{"compound": "Cr1 Mn1 Ni6", "space_group": "P4/mmm", "method": "PET-OMat-S (machine-learned potential)", "second-order elastic constant C44 [GPa]": 132.5, "Poisson's ratio ν_H in the Hill approximation": 0.276, "longitudinal sound velocity v_l (polycrystalline) [km/s]": 6.019, "shear sound speed (polycrystalline) [km/s]": 3.346, "Debye temperature from elastic constants [K]": 496.9}
{"compound": "Be1 Cd1 S1 Se1", "space_group": "R3m", "method": "PET-OMat-S (machine-learned potential)", "second-order elastic constant C44 [GPa]": 16.27, "Poisson's ratio ν_H in the Hill approximation": 0.337, "longitudinal sound velocity v_l (polycrystalline) [km/s]": 4.407, "shear sound speed (polycrystalline) [km/s]": 2.187, "Debye temperature from elastic constants [K]": 262.5}
{"compound": "Fe1 Ga2 Hg1 Sr1", "space_group": "P4/mmm", "method": "SevenNet-0 (machine-learned potential)", "remark": "not the ground state", "second-order elastic constant C44 [GPa]": 6.52, "Poisson's ratio ν_H in the Hill approximation": 0.354}
{"compound": "Al5 As5 B2 P2", "space_group": "R3m", "method": "MACE-MPA-0 (machine-learned potential)", "second-order elastic constant C44 [GPa]": 33.62, "Poisson's ratio ν_H in the Hill approximation": 0.319, "empirical Vickers hardness estimate [GPa]": 5.264, "longitudinal sound velocity v_l (polycrystalline) [km/s]": 6.093, "shear sound speed (polycrystalline) [km/s]": 3.143, "Debye temperature from elastic constants [K]": 386.4}
{"compound": "Fe1 O6 Sb2 Sr1", "space_group": "R3", "system": "in the CaFeSb2O6 lattice", "method": "GGA-PBEsol", "second-order elastic constant C44 [GPa]": 46.26, "maximum spin magnetic moment on a single atom [μB]": 3.607, "Poisson's ratio ν_H in the Hill approximation": 0.346, "longitudinal sound velocity v_l (polycrystalline) [km/s]": 4.254, "shear sound speed (polycrystalline) [km/s]": 2.065, "Debye temperature from elastic constants [K]": 292.6}
{"compound": "Al1 C2 Nb2 Ti1", "space_group": "P63/mmc", "system": "in the TiMo2AlC2 lattice", "method": "MACE-MPA-0 (machine-learned potential)", "second-order elastic constant C44 [GPa]": 186.8, "Poisson's ratio ν_H in the Hill approximation": 0.288, "longitudinal sound velocity v_l (polycrystalline) [km/s]": 8.992, "shear sound speed (polycrystalline) [km/s]": 4.904, "Debye temperature from elastic constants [K]": 708.7}
{"compound": "Hg3 Mg1 Te4", "space_group": "R3m", "method": "r²SCAN", "second-order elastic constant C44 [GPa]": 11.76, "Poisson's ratio ν_H in the Hill approximation": 0.345, "longitudinal sound velocity v_l (polycrystalline) [km/s]": 2.923, "shear sound speed (polycrystalline) [km/s]": 1.422, "Debye temperature from elastic constants [K]": 145.2}
{"compound": "FePdS2", "space_group": "P-6m2", "system": "on the lattice of VPdS2", "method": "MACE-MPA-0 (machine-learned potential)", "second-order elastic constant C44 [GPa]": 28.39, "Poisson's ratio ν_H in the Hill approximation": 0.287, "longitudinal sound velocity v_l (polycrystalline) [km/s]": 4.064, "shear sound speed (polycrystalline) [km/s]": 2.223, "Debye temperature from elastic constants [K]": 291.0}